| Crystal | Space group | Functional | Volume [Å³ per atom] |
|---|---|---|---|
| K2SeS | P63mc | MACE-MPA-0 (machine-learned potential) | 33.9 |
| CaC4O4 | I41/amd | PBEsol | 13.5 |
| LaCu2BiO2Se2 | P4mm | AM05 | 17.2 |
| BCu2GaSe3Te | No. 1 | PET-MAD-S 1.6 (machine-learned potential) | 20.6 |
| GePdNi2Si2 | P4mm | PBEsol | 13.2 |
| Cu3Mg3S4Te2 | No. 156 | r2SCAN | 22.5 |
| OSSr2 | No. 166 | PBEsol | 21.4 |
| Br2Cs | No. 12 | PET-MAD-S 1.6 (machine-learned potential) | 45.0 |